DFT results

DFT-PBEsol gives Au$_2$In$_6$Sn (P-3m1) (ordering with P3m1 symmetry, 33% of pairs unlike) an E − E(P-3m1 order, 33% unlike pairs) of 0.770 meV/atom.

PET-OMat-S (machine-learned potential) predicts that Hg$_5$S$_2$Se$_2$Te (Imm2) (+4.5% [010]/[100] shear strain) has a strain energy of 1.579 meV/atom and a shear stress of 0.359 GPa.

DFT (r2SCAN) predicts that bcc barium metal has a density of states within about 0.2 eV of the Fermi energy of 1.235 states/eV per atom, a mean Fermi velocity ⟨v$_F$⟩ of 3.969 10⁵ m/s, a G$_{Hill}$ of 6.14 GPa, an E$_{Hill}$ of 14.83 GPa, an elastic stiffness coefficient c$_{11}$ of 12.80 GPa and an elastic stiffness coefficient c$_{12}$ of 6.23 GPa. Experiment gives it a shear modulus of 4.86 GPa (A2, 298 K), a Young's modulus of 12.8 GPa (bcc, 300 K, annealed), a C11 of 12.6 GPa (single crystal) and a C12 of 8 GPa (single crystal).

HSE06@PBE gives Al$_3$AsSb$_2$ (Imm2) (+0.8% (001) biaxial strain) a calculated direct gap E$_g$,dir of 1.720 eV.